compound; space group; system; method; result
tetragonal calcium gallium nitride (CaGaN); P4/nmm; under biaxial strain of +1.6% in the (001) plane; LDA; "density of electronic states g(E) within roughly 0.2 eV on either side of the Fermi level 0.141 states/eV per atom; E_strained − E_unstrained 4.340 meV atom⁻¹; mean in-plane stress (negative in compression) 2.804 GPa"
Th2Sn3Bi3; R-3m; -3% uniaxial strain along [0001]; PBEsol; uniaxial tensile stress (negative in compression) -3.030 GPa
ReSeTe; -; atomically thin sheet; PET-MAD-S 1.6 (machine-learned potential); average two-dimensional elastic modulus E_2D 4.36 N/m
trigonal zinc nickel oxide (Zn2NiO3); P-3m1; -; rigid-ion Morse (force field); "C44 110.6 GPa; highest phonon frequency at q = 0 for the cell used in the calculation 723.5 cm⁻¹; isotropic Poisson ratio (VRH) 0.251; longitudinal wave velocity of the polycrystalline aggregate 6.905 km/s; aggregate shear-wave velocity V_S 3.982 km/s; Debye temperature from elastic constants 630.5 K"